{"compound": "In5GaSe6", "system": "sheet", "method": "PET-OMAD-S (machine-learned potential)", "E_mix (reference: GaSe and InSe sheets of the same type) [meV/atom]": 3.567}